Calculated properties

According to hybrid DFT (HSE06), Co on Al's site in InAlP2 in P-4m2 (with the pure elements as reservoirs) (remark: a hybrid suits this metal reservoir poorly; not checked against measurements) has a ΔHf (EF = E_VBM + Eg/2) of 1.04 eV, an energetically most favorable charge state, Fermi level halfway between VBM and CBM of -1 e, a formation energy at the VBM for charge state 0 of 2.00 eV and a formation energy at the VBM for charge state -1 of 2.17 eV.
According to hybrid DFT (HSE06), Br on O's site in tetragonal BaTiO3 in P4mm (on the 1b site with 2 Ti neighbours at a mean 2.05 Å, with the pure elements as reservoirs) (remark: the perfect host is probably unstable at 0 K; not checked against measurements) has a ΔHf (EF = E_VBM + Eg/2) of 3.59 eV, an energetically most favorable charge state, Fermi level halfway between VBM and CBM of 1 e, a formation energy at the VBM for charge state +1 of 1.92 eV and a formation energy at the VBM for charge state 0 of 5.12 eV.
At the hybrid DFT (HSE06) level, a Bi_P center in cubic gallium aluminum phosphide (Ga3AlP4) in P-43m (atomically ordered alloy, each species in equilibrium with its pure elemental phase) (remark: not checked against measurements) shows a ΔHf (EF = E_VBM + Eg/2) of 1.95 eV, an energetically most favorable charge state, Fermi level halfway between VBM and CBM of 0.00 e and a formation energy at the VBM for charge state 0 of 1.95 eV.
At the r2SCAN+rVV10 with HSE06 band edges level, P on Sb's site in stibnite Sb2S3 in Pnma (on the 4c site with 6 S neighbours at a mean 2.84 Å, with the pure elements as reservoirs) (remark: a lower state may be missing; not checked against measurements) shows a ΔHf (EF = E_VBM + Eg/2) of 0.65 eV and an energetically most favorable charge state, Fermi level halfway between VBM and CBM of 0.00 e.
At the rev-vdW-DF2 with HSE06 band edges level, a Pt_C center in orthorhombic silicon carbodiimide nitride in Aea2 (μi = μi(pure element) for every species) (remark: not converged with the cell's size; not checked against measurements) shows a ΔHf (EF = E_VBM + Eg/2) of 4.62 eV and an energetically most favorable charge state, Fermi level halfway between VBM and CBM of 0.00 e.